First-principles data

## Nb6As5P (P-62m)
PBEsol results
calculated bandgap energy: 0.00 eV

## Br4LiNaSr (Cm)
PBEsol results
calculated bandgap energy: 4.18 eV

## SnGePb (P3m1)
HSE06 results
calculated bandgap energy: 0.00 eV

## gamma-O3W, -1% uniaxial strain along [100]
r2SCAN+rVV10 results
calculated bandgap energy: 2.23 eV
observed: unstrained O3W (P21/c): band gap 2.76 eV

## B2 AlNi (Pm-3m), +1% uniaxial strain along [110]
PBEsol results
calculated bandgap energy: 0.00 eV
observed: unstrained AlNi (CsCl structure, Pm-3m): band gap 0 eV (metallic, no gap)

## MgNa2Sb2Zn (P-4m2)
AM05 results
calculated bandgap energy: 0.38 eV

## Ga3Al2Sb5 (Imm2)
r2SCAN results
calculated bandgap energy: 0.96 eV
observed: Al0.4Ga0.6Sb (alloy, F-43m): band gap 1.16 eV (300 K, cast ingot, p-type 8.6e17 to 2.8e18 cm-3, optical)

## AgNaS (P4/nmm)
r2SCAN0 results
calculated bandgap energy: 2.27 eV

## Cs2S4ScY (P-3m1)
HSE03 results
calculated bandgap energy: 2.69 eV

## AsAu2Cs2PRb2 (Pm)
EV93 results
calculated bandgap energy: 1.33 eV

## MnNb2O6 (C2/m)
r2SCAN results
calculated bandgap energy: 1.74 eV

## Ba3Sc2ZrS9 (P-3m1)
AM05 results
calculated bandgap energy: 0.00 eV

## TaTiW4Mo2 (P-4m2)
r2SCAN results
calculated bandgap energy: 0.00 eV

## PbTe4Zn3 (P-43m)
SCAN results
remark: doubtful: the gap is so narrow that the bands may be crossed or inverted
calculated bandgap energy: 0.06 eV

## AuTiZr2 (P4/mmm)
r2SCAN+rVV10 results
calculated bandgap energy: 0.00 eV

## BaCdPt2Al (I-4m2)
HSEsol results
calculated bandgap energy: 0.00 eV

## As5P3 (P3m1), +1% uniaxial strain along [11-20]
HSE06+D3(BJ) results
calculated bandgap energy: 0.00 eV

## GePb (P3m1)
HSE06 results
calculated bandgap energy: 0.00 eV

## Cr2Ru (Fd-3m)
WC results
calculated bandgap energy: 0.00 eV

## Ge5SSeTe3 (R3m)
r2SCAN results
calculated bandgap energy: 0.49 eV

## delafossite CuO2Y (R-3m), +0.8% biaxial strain in the (0001) plane
B3LYP results
calculated bandgap energy: 4.44 eV
observed: unstrained CuO2Y (phase not stated): optical gap 3.5 eV

## HfLi3NaS4 (P-43m)
PBEsol results
calculated bandgap energy: 3.46 eV

## LuO4Y (C2/m)
HSE06 results
calculated bandgap energy: 5.90 eV

## AlB2-type B2Sc
HSEsol results
calculated bandgap energy: 0.00 eV
observed: band gap 0 eV (a metal, no gap)